Q: What does DD-PBE0 on HSE06 geometries give for Ge-site Ru (Ru_Ge) in rutile GeO2 (P42/mnm, tetragonal) (charge +1, spin 3/2, about D2h symmetry, nucleus: Ge with 6 O at 1.85 to 1.91 Å, 2.93 Å from the atom with the most spin, mean of 2 alike)?
A: The e²qQ/h of ⁷³Ge is 13.7 MHz and the N↑ − N↓ in the atom's Voronoi cell is 0.011 electrons.